DFT results

formula & symmetry & case & theory & remark & result \\
\hline
Hf3ZrS2Se6 & Pm & sheet, 1 layer & r2SCAN+D3(BJ) & - & ionization energy 6.0 eV \\
stannite-type SnHgCu2Te4 & - & Sb substitutional on Cu (Sb_Cu), 1 in every 10 substituted & DFT (r2SCAN) & - & lattice constant a 6.334 Å; lattice constant c 12.54 Å; mean distance from the doped site to its 4 nearest neighbours 3.005 Å; change in volume per atom 3.862 % \\
NiCu2Al4 & I4/mmm & neutral Cu vacancy, 28-atom cell & hybrid DFT (HSE06) & - & density of states within about 0.4 eV of the Fermi level 0.202 states/eV per atom \\
tetragonal Ga3Pt4HfCa2 & P-4m2, tetragonal & neutral antisite Hf on the Pt sublattice (Hf_Pt) (site 2 of 3), 30 atoms/cell & DFT (r2SCAN) & - & density of states within about 0.4 eV of the Fermi level 0.541 states/eV per atom \\
orthorhombic Ru2Cu6Ni & Immm, orthorhombic & - & DFT (r2SCAN) & - & volume 12 Å³ per atom \\
monoclinic ZnRh2Y2 & C2/c, monoclinic & (100)-oriented surface, 14.3 Å thick & HSE12s & - & computed band gap 0.0 eV \\
Sc2Au4ZnGa & R-3m & (11-20) surface, 9.2 Å film & HISS & - & computed band gap 0.0 eV \\
Ba3Ge4 & Immm & (010) surface, 7.5 Å film & DFT (PBEsol) & - & work function 3.3 eV \\
monoclinic ordered Ga0.5Al0.5Cl2 & P21/c, monoclinic & Se substitutional on Cl (Se_Cl) (site 2 of 4), 1 in every 16 substituted & r2SCAN+rVV10 & - & net spin moment of the cell 1 μB; largest spin moment on one atom 0.285 μB \\
tetragonal Pd5Ti3 & P4/mmm, tetragonal & Pb substitutional on Ti (Pb_Ti) (next to 10 Pd and 4 Ti), 1 in every 12 substituted & hybrid DFT (HSE06) & - & substitution energy 1.5 eV \\
tetragonal Ga2CoIr2CrTi2 & P-4m2, tetragonal & vanadium substitutional on Cr, 1 in every 4 substituted & r2SCAN+rVV10 & - & density of states within about 0.4 eV of the Fermi level 0.421 states/eV per atom; spin polarisation near the Fermi level -1.18 %; net spin moment of the cell 16.67 μB; largest spin moment on one atom 2.923 μB \\
tetragonal Ni2PdPtSi2 & P4mm, tetragonal & - & DFT (r2SCAN) & - & elastic constant C33 386.7 GPa; elastic constant C44 80.31 GPa; Poisson's ratio (Hill average) 0.337; longitudinal speed of sound in a polycrystal 5.550 km/s; transverse speed of sound in a polycrystal 2.752 km/s; elastic Debye temperature 395.3 K \\
indium antimonide-IV & Cmcm, orthorhombic & - & HSEsol & doubtful & density of states within about 0.4 eV of the Fermi level 0.279 states/eV per atom \\
trigonal Cu4Pd7Ti & P-3m1, trigonal & (10-10)-oriented surface, 7.4 Å thick & DFT (r2SCAN) & - & density of states within about 0.2 eV of the Fermi level 0.503 states/eV per atom \\
ST12 germanium & - & Mn on a lattice site (Mn_Ge) (site 1 of 2), 1 in every 48 substituted & DFT (PBEsol) & - & substitution energy 1.9 eV \\
LaCoBC & P4/nmm & neutral B vacancy, 32-atom cell & DFT (r2SCAN) & - & mean outward shift of the defect site's first shell of neighbours -2.175 Å; largest shift of a host atom 2.175 Å \\
rhombohedral PdIr2Fe & R-3m, rhombohedral & (11-20)-oriented surface, 5.4 Å thick & DFT (r2SCAN) & - & computed band gap 0.0 eV \\
Ga2AsSb & I-42d & (110) surface, 4.2 Å film & hybrid DFT (HSE06) & - & ionization energy 5.4 eV \\
rhombohedral AlZnCuCa & R3m, rhombohedral & (11-20)-oriented surface, 4.2 Å thick & hybrid DFT (HSE06) & doubtful: it includes the strain energy of another functional's geometry & surface energy 1.0 J/m² \\
galaxite (manganese aluminate) & - & - & SCAN & not the ground state & magnetic moment 0.7 μB per atom \\
RuCo2Ni3Al6 & I4mm & neutral Co vacancy (14-fold site), 24-atom cell, from the pure elements & DFT (PBEsol) & - & formation energy 0.9 eV \\
tetragonal Ga2SiSe & I-42d, tetragonal & - & DFT (r2SCAN) & - & bulk modulus 65 GPa \\
orthorhombic NiRbCsCl5 & Imm2, orthorhombic & - & hybrid DFT (HSE06) & - & magnetic moment 0.1 μB per atom \\
tetragonal MoTi2 & I4/mmm, tetragonal & (001)-oriented surface, 18.9 Å thick & DFT (r2SCAN) & - & surface energy 1.5 J/m² \\